Computed values

- amorphous Si3N4 with 4.3 NH2 and 4.3 NH per nm², reaction [C6H4N3]* + Ru(EtCp)2 → EtCp* + [C6H4N3]Ru(EtCp) (Ru(EtCp)2 = bis(ethylcyclopentadienyl)ruthenium) at a full inhibitor layer of benzotriazole (bound by benzotriazole + NH2* → C6H4N3* + NH3; 3.4 per nm²), less one molecule per cell,, 1.16 nm² cell: r²SCAN+rVV10 (remark: not checked against measurements; from a constrained structure, not a true saddle; its edge-sharing tetrahedra may be unusually reactive; one patch of a glass that a learned potential made; the slab has a lower form) transition-state energy (relative to the separated reactants) 4.39 eV, activation barrier (from the adsorbed state) 5.49 eV
- methylated a-SiO2 (SiOCH model) with 2.8 Si-CH3 and 1.4 OH per nm², reaction O-H* + Ru(chd)(CO)3 → O-Ru(CO)3(chd·H)* (Ru(chd)(CO)3 = tricarbonyl(1,3-cyclohexadiene)ruthenium) at a full inhibitor layer of bis(dimethylamino)dimethylsilane (bound by SiMe2(NMe2)2 + H* → SiC4H12N* + C2H7N; 0.7 per nm²), surface cell area 1.45 nm²: r²SCAN+rVV10 (remark: not checked against measurements; from a constrained structure, not a true saddle; one patch of a glass that a learned potential made; the slab may have a lower form) transition-state energy (relative to the separated reactants) 2.76 eV, activation barrier (from the adsorbed state) 3.39 eV, shift of the transition-state energy by the inhibitor (inhibited less uninhibited surface, each at its best site) 2.15 eV
- clean Pt(111) surface, reaction [C5H14NSi]* + HfCl4 → Cl* + [C5H14NSi]HfCl3* at a full inhibitor layer of (dimethylamino)trimethylsilane (bound by SiMe3(NMe2) → SiC5H14N* + ½ H2; 1.8 per nm²), surface cell area 1.67 nm²: rev-vdW-DF2//r²SCAN+rVV10 (remark: not checked against measurements; the top may be a constrained point on the way into the layer) transition-state energy (relative to the separated reactants) -0.08 eV
- non-crystalline Al2O3 with 7.2 surface OH groups per square nanometer, reaction O-H* + MoOF4 → O-MoOF3* + HF at a full inhibitor layer of (dimethylamino)trimethylsilane (bound by SiMe3(NMe2) + H* → SiC3H9* + C2H7N; 2.7 per nm²), surface cell area 1.11 nm²: HSE06-D3(BJ)//r²SCAN+rVV10 (remark: not checked against measurements; one patch of a glass that a learned potential made; the slab has a lower form) transition-state energy (relative to the separated reactants) 0.38 eV, activation barrier (from the adsorbed state) 1.10 eV, shift of the transition-state energy by the inhibitor (inhibited less uninhibited surface, each at its best site) 1.70 eV, reaction energy (from the separated reactants to the adsorbed products) -0.26 eV, reaction energy (from the separated reactants to the separated products) -0.03 eV
- clean Ru(0001) surface, reaction HfCp(OMe)3 → Hf(C5H5)(OMe)2* + OMe* (HfCp(OMe)3 = (cyclopentadienyl)trimethoxohafnium) at a full inhibitor layer of (dimethylamino)trimethylsilane (bound by SiMe3(NMe2) → SiC5H14N* + ½ H2; 1.9 per nm²), surface cell area 1.57 nm²: optB88-vdW//r²SCAN+rVV10 (remark: not checked against measurements; from a constrained structure, not a true saddle; the inhibitors move aside, over an unknown barrier) transition-state energy (relative to the separated reactants) -0.18 eV, shift of the transition-state energy by the inhibitor (inhibited less uninhibited surface, each at its best site) 1.75 eV
- non-crystalline HfO2 with 6.7 surface OH groups per square nanometer, reaction O-H* + HfCl4 → O-HfCl3* + HCl at a full inhibitor layer of ethanethiol (bound by EtSH + OH* → C2H5S* + H2O; 3.3 per nm²), less one molecule per cell,, surface cell area 1.19 nm²: r²SCAN+rVV10 (remark: not checked against measurements; one patch of a glass that a learned potential made) transition-state energy (relative to the separated reactants) -0.47 eV, activation barrier (from the adsorbed state) 1.61 eV, shift of the transition-state energy by the inhibitor (inhibited less uninhibited surface, each at its best site) 1.18 eV, reaction energy (from the separated reactants to the separated products) -0.41 eV
- bare W(110), reaction HfCp2Me2 → Hf(C5H5)2Me* + Me* (HfCp2Me2 = bis(cyclopentadienyl)dimethylhafnium) at a full inhibitor layer of pyridine (bound by pyridine → C5H4N* + ½ H2; 4.7 per nm²), less one molecule per cell,, 1.48 nm² cell: optB88-vdW//r²SCAN+rVV10 (remark: not checked against measurements; an unconfirmed saddle) transition-state energy (relative to the separated reactants) 1.32 eV, activation barrier (from the adsorbed state) 2.43 eV, shift of the transition-state energy by the inhibitor (inhibited less uninhibited surface, each at its best site) 2.88 eV
- clean Cu(111) surface, reaction Hf(NMe2)4 → C8H23HfN4* + H* (by C-H scission; Hf(NMe2)4 = tetrakis(dimethylamido)hafnium) at a full inhibitor layer of 1,2,4-triazole (bound by triazole → C2H2N3* + ½ H2; 5.4 per nm²), less one molecule per cell,, surface cell area 1.48 nm²: optB88-vdW//r²SCAN+rVV10 (remark: not checked against measurements; the inhibitors move aside, over an unknown barrier) transition-state energy (relative to the separated reactants) -1.09 eV, activation barrier (from the adsorbed state) 0.57 eV, reaction energy (from the separated reactants to the adsorbed products) -2.04 eV
- bare Mo(110), reaction InCp → In* + C5H5* (InCp = (cyclopentadienyl)indium), 1.12 nm² cell: RPBE//r²SCAN+rVV10 (remark: r2SCAN+rVV10 missed its lab check on barriers; a higher saddle may lie on the way) transition-state energy (relative to the separated reactants) -0.81 eV